First-principles data

Compound  Symmetry  System  Functional  Remark  Result
rhombohedral IrSr2Zn  R3m  Sr(i)^{0} defect, supercell size: 28 atoms  HSE  -  density of states within about 0.4 eV of the Fermi level 0.506 states/eV per atom
tetragonal AlLaMgPd2  P4/nmm  (100) surface plane, 6.4-Å-thick slab  HSE  -  work function 3.5 eV
trigonal Co8HfMg3  P3m1  Mg(Co)^{0} defect (site 3 of 4), supercell size: 36 atoms, reference: pure elements  r²SCAN  -  formation energy 1.0 eV
cubic Ga2OSc6  Fm-3m  V(O)^{0} defect, supercell size: 36 atoms  r²SCAN  -  mean outward shift of the defect site's first shell of neighbours -0.010 Å; largest shift of a host atom 0.015 Å
rhombohedral Hf3InRh4  R-3m  V(In)^{0} defect, supercell size: 32 atoms  r²SCAN  -  density of states within about 0.4 eV of the Fermi level 0.651 states/eV per atom
tetragonal CuIn4  P4/nbm  (001) surface plane, 5.8-Å-thick slab  SG4  -  work function 3.9 eV
monoclinic V2W  C2/m  -  GGA-PBEsol  -  elastic Debye temperature 367.2 K
wurtzite ZnS  P63mc  C substituting for Zn, 1 in 24  GGA-PBEsol  -  substitution energy 6.2 eV
rhombohedral MnO6V2Zr  R3  H(i)^{0} defect, supercell size: 40 atoms, reference: pure elements  HSE  doubtful: it includes the strain energy of another functional's geometry  formation energy 1.4 eV
MnP-type SV  -  (110) surface plane, 5.5-Å-thick slab  r²SCAN  doubtful  density of states within about 0.2 eV of the Fermi level 0.440 states/eV per atom; spin polarisation near the Fermi level 73.36 %; largest spin moment on one atom 2.181 μB
monoclinic CoTeY3  P21/m  (010) surface plane, 5.8-Å-thick slab  PET-OMat-S (machine-learned potential)  -  surface energy 0.8 J/m2
tetragonal Br4I2Rb2Te  I4/m  (101) surface plane, 12.7-Å-thick slab  BEEF-vdW  -  ionization potential 6.2 eV
monoclinic TaW2  P21/m  -  DFT-LDA  -  volume 16 Å³/atom
Pd2Pt  P-1  -  PBEsol+DMFT  -  calculated band gap 0.0 eV
tetragonal Pt2PuSi2  P4/nmm  Ga(Si) defect (4-fold site), dopant: Ga, 12.5%  r²SCAN  not the ground state  density of states within about 0.4 eV of the Fermi level 0.879 states/eV per atom; spin polarisation near the Fermi level 44.50 %; net spin moment of the cell 21.04 μB; largest spin moment on one atom 5.027 μB
rhombohedral AlInTe3  R3m  sheet, 2 layers thick  HSE06+D3(BJ)  -  calculated band gap 0.0 eV